Computed values

| Formula | Space group | System | Method | Remark | DOS at E_F [states/(eV atom)] |
|---|---|---|---|---|---|
| Ru | P63/mmc | free-standing 0.44 nm diameter [2-1-10] nanowire, 3 atoms per repeat | r2SCAN | magnetic here, unlike the bulk, perhaps spuriously | 0.903 |